ωB97M(2)//PBE0-D3(BJ) predicts that the gas-phase reaction Se(OtBu)2 + H2O → Se(OH)(OtBu) + tBuOH (remark: not checked against measurements) has a reaction enthalpy at 298 K of 17.5 kJ/mol.
r2SCAN with HSE06 band edges + a hydrogenic model with r2SCAN's band mass predicts that a Na interstitial in tetragonal barium titanate in No. 99 (remark: the perfect host is probably unstable at 0 K; a lower state may be missing; the host's gap is unsure) has a transition level above valence band (+1/0) of 3.31 eV and a transition level below conduction band (+1/0) of 0.00 eV.
r²SCAN gives an O atom (bonded to 4 In; 2.99 Å from the defect) at interstitial H (charge +1; as a hydroxyl; nearest metals In at 2.5 Å, In at 2.6 Å, In at 2.7 Å, In at 2.9 Å and In at 3.0 Å) in amorphous In-Zn oxide (In:Zn = 5:1) (remark: such values missed their lab check; a learned potential made the glass) a quadrupole coupling C_Q of ¹⁷O of 2.28 MHz and a field-gradient asymmetry η of 0.69.
r2SCAN on r2SCAN+rVV10 geometries predicts that a C atom (bonded to 2 H, C and Al; one of 3 alike) of intact adsorbed AlEt3 on hydroxylated α-Al2O3(0001), with 15.3 bridging OH per nm² (coverage 0.73 per nm²) has a Bader charge of C (ground state) of -0.63 e, a Bader charge of C (with the core hole, counting its charge) of -1.31 e, an adsorbate's gain of Bader electrons with the core hole (which overstates the charge transfer) of 0.09 and a range of the initial-state C 1s shifts over the like atoms (highest less lowest) of 0.14 eV.
harmonic transition-state theory on RPBE//rev-vdW-DF2 predicts that the elementary step CHCHCCHO* + O* → CHCHCCO* + OH* on Ru(10-15) has a log10 of the forward rate constant in s⁻¹ (200 °C, per site at unit coverages) of -5.5, a log10 of the forward rate constant in s⁻¹ (300 °C, per site at unit coverages) of -2.2, a log10 of the forward rate constant in s⁻¹ (400 °C, per site at unit coverages) of 0.1 and a log10 of the backward rate constant in s⁻¹ (300 °C, per site at unit coverages) of -0.9.
r²SCAN predicts that ZrO2, polar orthorhombic phase (Pca21) (stress-free, lowest unconstrained path found for polarization reversal in 32 formula units) (remark: not checked against measurements; its saddle is one of uniform reversal) has a switching barrier of 40.8 meV per formula unit.
r2SCAN-D4//ωB97X-D3(BJ) predicts that dissociative electron capture by Fe(NO)2 in the gas phase giving Fe(NO) + NO⁻ (remark: not checked against measurements; a ground state's spin is unsure) has a thermochemical threshold energy at 0 K of 2.52 eV.
r2SCAN-D4/SMD//B3LYP-D4 predicts that aqueous-phase scission of the gallium–phosphorus bond in Ga(OH)2(H2O)-PH2 (a molecular model for GaP) by the OH⁻ ion (1 further explicit water, etchant at 1 mol/L, hydrolysis) (remark: this method missed its lab check; the change with temperature is unreliable; the metal has fewer neighbors than in many solids, so may react far more easily than its film; the metal may hold too few waters; with so few waters the separated reactants lie too high, so the etchant seems too reactive; ωB97M-V's barriers on metals are below measured ones) has a log10 of the Eyring rate per bond in s⁻¹ (80 °C, 1 mol/L of etchant) of -1.8.